Computed values

[PBE0-D3(BJ)//ωB97X-D3(BJ)] CoCl2 + SiH2Cl2 → Co(SiHCl2)Cl + HCl (silylation, gas phase) (remark: not checked against measurements; a ground state's spin is unsure; an atom bridges the metal and another atom in the product): enthalpy change from reactants to products at 298 K = 129.3 kJ/mol
[PW6B95-D3(BJ)//ωB97X-D3(BJ)] the gas-phase ligand exchange HfH2I2 + SiH4 → HfH3I + SiH3I (remark: not checked against measurements): enthalpy change from reactants to products at 298 K = 129.2 kJ/mol